First-principles data

Boltzmann transport at a constant relaxation time (r²SCAN's bands fitted to HSE06's, with spin-orbit coupling) run on Ba1 Li2 Si1 Te4 in I-42m, temperature: 300, bands: hse06, doping: 19 finished: Seebeck coefficient with 10¹⁹ electrons per cm³ at 300 K from the bands alone = -169 μV/K, conductivity mass with 10¹⁹ electrons per cm³ at 300 K = 0.35 mₑ, complexity factor with 10¹⁹ electrons per cm³ at 300 K = 1.0, peak power factor with electrons at 300 K for 10 fs = 2.4 μW/(cm K²), peak power factor with electrons at 300 K for 10 fs along the best axis = 2.8 μW/(cm K²), ratio of the best axis's peak power factor with electrons at 300 K to the worst axis's at that doping = 1.2
Boltzmann transport at a constant relaxation time (r²SCAN's bands fitted to HSE06's, with spin-orbit coupling) run on Ge2 In1 Rb1 Sn3 in Cmc21, temperature: 300, bands: hse06, doping: 19 finished: Seebeck coefficient with 10¹⁹ electrons per cm³ at 300 K from the bands alone = -158 μV/K, conductivity mass with 10¹⁹ electrons per cm³ at 300 K = 0.14 mₑ, complexity factor with 10¹⁹ electrons per cm³ at 300 K = 3.3, peak power factor with electrons at 300 K for 10 fs = 5.5 μW/(cm K²), peak power factor with electrons at 300 K for 10 fs along the best axis = 10.4 μW/(cm K²), ratio of the best axis's peak power factor with electrons at 300 K to the worst axis's at that doping = 6.3